gas-phase ion-pair formation e⁻ + HfCp2F2 → HfCpF2⁺ + Cp⁻ + e⁻ by ωB97M-V//ωB97X-D3(BJ) (remark: not checked against measurements) -> thermochemical reaction threshold ΔE(0 K) 8.96 eV
gas-phase ion-pair formation e⁻ + GeCl3(OPh) → GeCl3⁻ + OPh⁺ + e⁻ by r2SCAN-D4//ωB97X-D3(BJ) (remark: not checked against measurements) -> thermochemical reaction threshold ΔE(0 K) 7.63 eV